Crystal; Space group; System; Theory; Remark; E_surf [J/m²]
La₂O₂(SO₄); C2/c; (101) surface; r2SCAN+rVV10; -; 0.86
Bi4In2S9; P-3c1; (10-12) surface; r2SCAN+rVV10; -; 0.48
MgRhP (magnesium rhodium phosphide); P-62m; (21-31) surface; r²SCAN; -; 1.25
Sc₆Mg₂N (scandium magnesium nitride); Fm-3m; (100) surface; r²SCAN; -; 1.24
ordered ZnTe₀.₅Se₀.₅(112) surface; P-4m2; -; r²SCAN; -; 0.33
Ca3Cu4Si4; Immm; (112) surface; r²SCAN; -; 1.17
BaCd intermetallic; Cmcm; (111) surface; r2SCAN+rVV10; -; 0.54
V₈Ni intermetallic; I4/mmm; (210) surface, NSP calculation; r²SCAN; -; 2.81
monoclinic AgSbS₂(102) surface; C2/c; -; r2SCAN+rVV10; -; 0.43
Ag2TeSe2; C2/m; (20-3) surface; r2SCAN+rVV10; perhaps lowered by a distortion; 0.36
Y₄BiS₂ (yttrium bismuth sulfide); Cmcm; (012) surface; r²SCAN; -; 0.92
Sr₂MnRuO₆ (strontium manganese ruthenium oxide); I4/m; (121) surface; r²SCAN; -; 1.26
W₃Al₈ intermetallic; C2/m; (113) surface; r²SCAN; -; 1.74
GdBO₃(31-1) surface; C2/c; -; r²SCAN; -; 0.88
Cs₂Rb₄O (cesium rubidium oxide); I4/mmm; (107) surface; r²SCAN; -; 0.09
Ga₄SnSb₂Se(211) surface; I-4; -; r2SCAN+rVV10; -; 0.68